crystal, system, functional, remark, BE(Rh 3d5/2) relative to the Fermi edge with single-line experimental calibration [eV], Rh 3d5/2 core-level shift with respect to the substrate line [eV]
uncovered (111) face of rhodium, "surface Rh atom (bonded to 9 Rh, and to Ge of the adsorbate; level with the adsorbate-free surface's top heavy atom) beside reacted GeCl4 (split into Ge (on Rh) and 4 × Cl (on Rh)), adsorbed at an areal density of 1.01/nm²", PBEsol ΔSCF on r²SCAN+rVV10 geometries, "its lab check passed, but had no case like this; other products may be lower", 306.85, -0.37